## CaPO3 (P21/c)
DFT (r2SCAN) results
centre of the most intense infrared absorption band: 1088 cm^-1
intensity of the strongest infrared line: 687 km/mol
total intensity of the IR-active modes: 2776 km/mol
highest polar LO phonon frequency: 1172 cm^-1

## ZnAlAsSe (R3m)
DFT (r2SCAN) results
centre of the most intense infrared absorption band: 366 cm^-1
intensity of the strongest infrared line: 505 km/mol
total intensity of the IR-active modes: 1088 km/mol
highest polar LO phonon frequency: 393 cm^-1

## BaGeS3 (P21/c)
r2SCAN+rVV10 and r2SCAN results
centre of the most intense infrared absorption band: 425 cm^-1
intensity of the strongest infrared line: 270 km/mol
total intensity of the IR-active modes: 1485 km/mol
highest polar LO phonon frequency: 451 cm^-1

## Ba2WO3F4 (Cc)
DFT (r2SCAN) results
centre of the most intense infrared absorption band: 648 cm^-1
intensity of the strongest infrared line: 1683 km/mol
total intensity of the IR-active modes: 5625 km/mol
highest polar LO phonon frequency: 975 cm^-1

## B3 BeSe
DFT (r2SCAN) results
centre of the most intense infrared absorption band: 496 cm^-1
intensity of the strongest infrared line: 957 km/mol
total intensity of the IR-active modes: 957 km/mol
highest polar LO phonon frequency: 574 cm^-1

## kappa-Al2O3
DFT (r2SCAN) results
centre of the most intense infrared absorption band: 591 cm^-1
intensity of the strongest infrared line: 265 km/mol
total intensity of the IR-active modes: 3989 km/mol
highest polar LO phonon frequency: 952 cm^-1

## BiSc2TaO8 (Cmmm)
DFT (r2SCAN) results
centre of the most intense infrared absorption band: 323 cm^-1
intensity of the strongest infrared line: 5341 km/mol
total intensity of the IR-active modes: 15858 km/mol
highest polar LO phonon frequency: 747 cm^-1

## MgCdZn2Te4 (I-42m)
r2SCAN+rVV10 and r2SCAN results
centre of the most intense infrared absorption band: 168 cm^-1
intensity of the strongest infrared line: 365 km/mol
total intensity of the IR-active modes: 1333 km/mol
highest polar LO phonon frequency: 286 cm^-1

## Sr2CaP2 (Cmc21)
r2SCAN+rVV10 and r2SCAN results
centre of the most intense infrared absorption band: 153 cm^-1
intensity of the strongest infrared line: 445 km/mol
total intensity of the IR-active modes: 2352 km/mol
highest polar LO phonon frequency: 346 cm^-1

## SrGaH5 (Pnma)
DFT (r2SCAN) results
centre of the most intense infrared absorption band: 531 cm^-1
intensity of the strongest infrared line: 1257 km/mol
total intensity of the IR-active modes: 9562 km/mol
highest polar LO phonon frequency: 1933 cm^-1

## Rb2Ba6Sb5HO (I4/mcm)
r2SCAN+rVV10 and r2SCAN results
centre of the most intense infrared absorption band: 954 cm^-1
intensity of the strongest infrared line: 4108 km/mol
total intensity of the IR-active modes: 9499 km/mol
highest polar LO phonon frequency: 988 cm^-1

## Ca3(BO3)P (P63/mmc)
DFT (r2SCAN) results
centre of the most intense infrared absorption band: 1306 cm^-1
intensity of the strongest infrared line: 2918 km/mol
total intensity of the IR-active modes: 6314 km/mol
highest polar LO phonon frequency: 1353 cm^-1

## PbLuCuSe3 (Cmcm)
DFT (r2SCAN) results
centre of the most intense infrared absorption band: 118 cm^-1
intensity of the strongest infrared line: 450 km/mol
total intensity of the IR-active modes: 1673 km/mol
highest polar LO phonon frequency: 197 cm^-1

## SrP7 (P21/c)
DFT (r2SCAN) results
centre of the most intense infrared absorption band: 135 cm^-1
intensity of the strongest infrared line: 75.6 km/mol
total intensity of the IR-active modes: 649 km/mol
highest polar LO phonon frequency: 478 cm^-1

## Lu4Hf3O12 (P-1)
DFT (r2SCAN) results
centre of the most intense infrared absorption band: 353 cm^-1
intensity of the strongest infrared line: 3015 km/mol
total intensity of the IR-active modes: 16916 km/mol
highest polar LO phonon frequency: 716 cm^-1

## BaSnTeO6 (P-31c)
DFT (r2SCAN) results
centre of the most intense infrared absorption band: 521 cm^-1
intensity of the strongest infrared line: 2371 km/mol
total intensity of the IR-active modes: 5268 km/mol
highest polar LO phonon frequency: 692 cm^-1